Simulation summary

| compound | case | functional | remark | momentum-transfer cross section (at 100 eV) [Å²] | momentum-transfer cross section (at 300 eV) [Å²] | momentum-transfer cross section (at 1000 eV) [Å²] | momentum-transfer cross section (at 3000 eV) [Å²] |
|---|---|---|---|---|---|---|---|
| neutral Ne atom interacting with a neutral Pb atom in vacuum | lowest-lying state found, classical elastic scattering, repulsive part of the interaction, vs. relative kinetic energy | scalar-relativistic CCSD(T) | not checked against measurements | 3.79 | 2.29 | 1.16 | 0.573 |
| neutral Ca atom interacting with a neutral Ge atom in vacuum | lowest-lying state found, classical elastic scattering, repulsive part of the interaction, vs. relative kinetic energy | scalar-relativistic r2SCAN | not checked against measurements | 3.78 | 2.21 | 1.09 | 0.544 |
| neutral Cl atom interacting with a neutral As atom in vacuum | lowest-lying state found, classical elastic scattering, repulsive part of the interaction, vs. relative kinetic energy | scalar-relativistic LDA | not checked against measurements | 3.62 | 2.11 | 1.05 | 0.505 |
| isolated neutral Rb–Rb diatomic system | lowest-lying state found, classical elastic scattering, repulsive part of the interaction, vs. relative kinetic energy | scalar-relativistic MP2 | not checked against measurements | 5.42 | 3.11 | 1.56 | 0.814 |